DFT results

Calculations on NpHI$_6$ (No. 12) with r2SCAN+rVV10 yield a maximum sphere-projected spin moment of 2.80 Bohr magnetons.
Calculations on Li2Mg2MnFe(PO4)4 (P1) with r2SCAN+U yield a maximum sphere-projected spin moment of 4.00 Bohr magnetons.
With r²SCAN, we obtain for HfNbMn$_4$ (No. 164) a maximum sphere-projected spin moment of 3.07 Bohr magnetons.
With r2SCAN+rVV10, we obtain for NaAg$_2$SnF$_8$ (No. 10) a maximum sphere-projected spin moment of 0.30 Bohr magnetons.
Calculations on CoTi$_2$S$_4$ (No. 12) with r²SCAN yield a maximum sphere-projected spin moment of 1.76 Bohr magnetons.
Calculations on MnFe2 (I4/mmm) with r²SCAN yield a maximum sphere-projected spin moment of 3.25 Bohr magnetons.
With r2SCAN+U, we obtain for Fe$_3$OF$_5$ (No. 4) a maximum sphere-projected spin moment of 3.82 Bohr magnetons and a total energy of the lowest non-AM ordering minus that of the lowest AM ordering of -3.6 meV per magnetic atom.
Calculations on K$_2$Cr(CO$_3$)(PO$_4$) (No. 11) with r2SCAN+U yield a maximum sphere-projected spin moment of 2.46 Bohr magnetons.
With r²SCAN, we obtain for Cu$_3$(AsF$_6$)F$_6$ (No. 229) a maximum sphere-projected spin moment of 0.87 Bohr magnetons.
With r²SCAN, we obtain for BiCu$_2$O$_4$ (No. 88) a maximum sphere-projected spin moment of 0.55 Bohr magnetons, a splitting between spin-up and spin-down bands averaged over the top 1 eV of filled states of 0.056 eV, a mean spin-splitting energy over the first 1 eV of the unoccupied bands of 0.052 eV and a total energy of the lowest non-AM ordering minus that of the lowest AM ordering of 2.2 meV per magnetic atom.
Calculations on RbCrP$_2$O$_7$ (No. 14) with r2SCAN+U yield a maximum sphere-projected spin moment of 2.41 Bohr magnetons and a total energy of the lowest non-AM ordering minus that of the lowest AM ordering of -1.0 meV per magnetic atom.
Calculations on AgBiPdF$_6$ (No. 102) with r²SCAN yield a maximum sphere-projected spin moment of 1.41 Bohr magnetons and a total energy of the lowest non-AM ordering minus that of the lowest AM ordering of -5.4 meV per magnetic atom.
With r2SCAN+U+rVV10, we obtain for Ni2I3Br (C2/m) a maximum sphere-projected spin moment of 1.55 Bohr magnetons.
Calculations on GdCoC (No. 131) with r²SCAN yield a maximum sphere-projected spin moment of 6.95 Bohr magnetons and a total energy of the lowest non-AM ordering minus that of the lowest AM ordering of -63 meV per magnetic atom.
Calculations on Zr$_4$MnBi (No. 62) with r²SCAN yield a maximum sphere-projected spin moment of 2.94 Bohr magnetons and a total energy of the lowest non-AM ordering minus that of the lowest AM ordering of -95 meV per magnetic atom.
Calculations on Ba$_2$InCrTe$_5$ (No. 36) with r2SCAN+rVV10 yield a maximum sphere-projected spin moment of 3.32 Bohr magnetons and a total energy of the lowest non-AM ordering minus that of the lowest AM ordering of -1.8 meV per magnetic atom.